First-principles data

AlPtCe [Pnma, #62]
functional: r2SCAN
ratio of absorption cross-section to particle volume for a small sphere suspended in water at wavelengths of 400 to 700 nm: 18 μm²/μm³
ratio of absorption cross-section to particle volume for a small sphere suspended in water at wavelengths of 700 to 1350 nm: 5.1 μm²/μm³

GaFe₄Mn [P1̄, #2]
functional: r2SCAN
modulus of rigidity: 66.7 GPa
elastic modulus (E): 172 GPa
Poisson's ratio: 0.29
mass per unit volume: 7.70 g/cm^3
modulus of hydrostatic compression: 134 GPa
universal anisotropic index: 3.5

ZnAuLa₆ [I4/mmm, #139]
functional: r2SCAN
electronic DOS at the Fermi energy: 0.81 per eV per atom

CuK₃S₂ [R3̄c, #167]
functional: r²SCAN+rVV10 shifted to the HSE06 gap
direct absorption edge (α = 1 μm⁻¹): 4.12 eV
computed absorption onset energy minus bandgap: 0.74 eV
direct absorption edge (α = 10 μm⁻¹): 4.50 eV
589 nm absorption coefficient due to k-conserving transitions: 0.00 per μm
ideal solar cell efficiency η (thickness L = 0.5 μm, direct absorption): 0.1 %